DFT results

1. CaZnOS (#186), Tl substituting for Ca: the study of a defect (r²SCAN, against HSE06's band edges, with one trapped carrier's self-interaction removed) E_f(defect) at E_F = (E_V + E_C)/2 for the most favorable chemical potentials 1.28 eV
2. HfGaGe (Cmcm): r²SCAN density 10.06 g/cm^3, energy above the lowest-energy combination of other phases 19 meV per atom, cohesive energy of the solid 4.85 eV atom⁻¹, density of states at the Fermi level 0.36 per eV per atom
3. alpha-K2ZnBr4, (10-2) surface: r²SCAN+rVV10 specific surface energy 0.22 J m⁻²
4. Fe4AlSi3 (#146): r²SCAN maximum on-site magnetic moment 1.57 Bohr magnetons, saturation magnetization 0.70 T, absolute spin polarisation at the Fermi level 69 %, ferromagnetic stabilization energy relative to the lowest competing magnetic order 30 meV per magnetic atom
5. HfZr2O (#52): r²SCAN+rVV10 computed VBM–CBM gap 0.00 eV
6. scheelite-type BaWO4: r²SCAN+rVV10 density 6.45 g/cm^3, energy above the lowest-energy combination of other phases -67 meV per atom, cohesive energy of the solid 6.57 eV atom⁻¹; vs experiment: density = 6.35 g/cm³ (tetragonal)
7. Hf2PdSb3 (#115): GGA-PBEsol shear modulus 39 GPa, E 106 GPa
8. K2NiF4-type K2ZnF4: r²SCAN+rVV10 enthalpy of formation -2.91 eV atom⁻¹